Computed values

When the C_i^{0} defect in Y2Zn2In (space group P4/mbm) (supercell size: 30 atoms) is calculated with GGA-PBEsol, the density of states within about 0.4 eV of the Fermi level is 0.733 states/eV per atom.
When a 2D form of 1T-TiSSe (space group P3m1) (thickness of 2 layers) is calculated with DFT-LDA (remark: doubtful), the work function is 5.74 eV.
We ran r²SCAN on Hg2Mg3STe3Se (space group Pm) and found that its density is 5.216 g/cm³, its mean distance to the nearest neighbour is 2.642 Å, its lattice constant a is 7.687 Å, its lattice constant b is 4.448 Å, its lattice constant c is 18.20 Å and its β of the conventional cell is 97.97 °.
We ran SOGGA on a 2D form of UO2F2 (space group R-3m) (layer count 1) and found that its hole mass (harmonic mean over directions) is 4.107 m_e.
We ran r²SCAN on a (0001)-oriented surface of Cu3Si (space group P6_3/mmc) (8.1 Å thin film) and found that its mean distance to the nearest neighbour is 2.498 Å, its distance between the film's outermost nuclei is 6.192 Å and its shortest distance between two atoms is 2.475 Å.
When the In_Ga defect in a sheet of GaBNP (sublattice concentration 1/8) is calculated with optPBE-vdW, the electron affinity is 3.98 eV.
When Ca2Pd2In3 (space group C2/m) is calculated with PET-OMat-S (machine-learned potential), the shear modulus (Hill average) is 24.74 GPa, the Young's modulus (Hill average) is 64.90 GPa, the Poisson's ratio (Hill average) is 0.312, the longitudinal speed of sound in a polycrystal is 3.756 km/s, the transverse speed of sound in a polycrystal is 1.964 km/s and the elastic Debye temperature is 228.1 K.
When the Vac_Zn^{0} defect (site 1 of 4) in CdZnSeTe (space group P1) (32-atom cell, μi = μi(pure element)) is calculated with BEEF-vdW (remark: doubtful: it includes the strain energy of another functional's geometry), the formation energy is 1.93 eV.
When Hf2TaGe2 (space group P4/mbm) is calculated with r²SCAN, the volume is 17.8 Å³/atom.
When a (010)-oriented surface of BeZnSe2 (space group Pmc2_1) (6.6 Å thin film) is calculated with HSE, the electron affinity is 2.77 eV.
When the Vac_Sc^{0} defect in Mg2ScTaO6 (space group R3) (40-atom cell, μi = μi(pure element)) is calculated with r2SCAN+D3(BJ), the formation energy is 14.09 eV.
When a neutral Sb interstitial in CaSb3 (space group C2/m) (32-atom cell) is calculated with PBEsol+D3(BJ), the density of states within about 0.4 eV of the Fermi level is 0.315 states/eV per atom.
We ran HSE on Ti10PdPt (space group C2/m) and found that its calculated band gap is 0.00 eV.
When Sc2VAsO8 (space group I-4m2) is calculated with GGA-PBEsol, the formation energy is -2.62 eV/atom.
When a (110)-oriented surface of HgZn2S3 (space group Cmc2_1) (7.6 Å thin film) is calculated with r2SCAN+D4, the electron affinity is 4.04 eV.
We ran r2SCAN+SOC on a (11-20)-oriented surface of BaLaPd2P2 (space group P-3m1) (4.2 Å thin film) (remark: doubtful: it includes the strain energy of another functional's geometry) and found that its surface energy is 1.09 J/m2.